Simulation summary

According to r2SCAN, La2RhZnIn [P21/m] has a width of hyperbolic range of 0.00 eV and a mean interband ε2 from 800 to 2500 nm of 40. At the r2SCAN level, AuPt2Ca4 [R-3m] shows a mean Bader basin volume (Ca) of 14.7 Å³, a mean Bader basin volume (Pt) of 41.6 Å³ and a mean Bader basin volume (Au) of 29.8 Å³. According to r2SCAN, SnPd8V2 [C2/m] has a theoretical band gap of 0.00 eV. At the r2SCAN level, CaSrBaSeO6 [F-43m] shows a field gradient Vzz (Ba) of 0.00 ×10²¹ V/m², a field gradient Vzz (Sr) of 0.00 ×10²¹ V/m², a field gradient Vzz (Ca) of 0.00 ×10²¹ V/m², a field gradient Vzz (Se) of 0.00 ×10²¹ V/m², a field gradient Vzz (O) of 13.9 ×10²¹ V/m² and a field gradient's asymmetry (O) of 0.11. At the r2SCAN+rVV10 shifted to the HSE06 gap level, Cs2Ac2NpS6 [C2/m] shows an onset of direct absorption at 1 per μm of 2.89 eV, a theoretical onset above band gap of 0.07 eV, an onset of direct absorption at 10 per μm of 3.99 eV, a direct absorption at 589 nm of 0.00 per μm and an efficiency of an ideal solar cell 0.5 μm thick by direct absorption of 3.8 %. According to HSE06, CsAgHgSe2 [Cmme] has a theoretical band gap of 1.91 eV. At the r2SCAN level, Mn2Zr2Si2C [C2/m] shows an elastic constant (C44) of 148 GPa, an elastic constant (C55) of 93.3 GPa, an elastic constant (C66) of 105 GPa, an elastic constant (C15) of 12.4 GPa, an elastic constant (C25) of -4.1 GPa and an elastic constant (C35) of -16.3 GPa. According to r2SCAN, Au6TiSc [Pmm2] has a mean Bader basin volume (Sc) of 10.1 Å³, a mean Bader basin volume (Ti) of 10.2 Å³ and a mean Bader basin volume (Au) of 19.8 Å³. At the r2SCAN level, Ba2PdO4 [I4/mmm] shows a net magnetic moment of 0.02 μB per atom. According to r2SCAN, Sn2Mg3Ba [C2/m] has a colour CIELAB (L*) of 79, a colour CIELAB (a*) of 1, a colour CIELAB (b*) of -1 and a colour CIELAB (C*) of 1. According to r2SCAN, PtCs2H6 [Fm-3m] has a mean Bader basin volume (Cs) of 40.0 Å³, a mean Bader basin volume (Pt) of 21.1 Å³ and a mean Bader basin volume (H) of 10.8 Å³. At the r2SCAN+rVV10 level, SrS3 [Aea2] shows an electron mass (along c) of 0.77 m_e, an electron mass (along b) of 0.85 m_e and an electron mass (along a) of 2.8 m_e.